{"compound": "TiMo2", "space_group": "I4/mmm", "method": "DFT-HSE06", "electronic density of states near the Fermi level (within about 0.2 eV) [states/eV per atom]": 0.655, "average electron speed at the Fermi level [10⁵ m/s]": 5.498}
{"compound": "YNi₂Al₂", "space_group": "I4/mmm", "system": "(100) surface, thickness t = 7.9 Å", "method": "DFT (LDA)", "remark": "doubtful", "electronic density of states near the Fermi level (within about 0.2 eV) [states/eV per atom]": 0.688}
{"compound": "LaAuSn", "space_group": "P6₃mc", "system": "(112̄0) surface, thickness t = 9.5 Å", "method": "HSE03", "electronic density of states near the Fermi level (within about 0.2 eV) [states/eV per atom]": 0.249}
{"compound": "Mg₃Sc₄Ru", "space_group": "P4/mmm", "system": "(110) surface, thickness t = 11.4 Å", "method": "BEEF-vdW", "remark": "doubtful", "electronic density of states near the Fermi level (within about 0.2 eV) [states/eV per atom]": 1.177}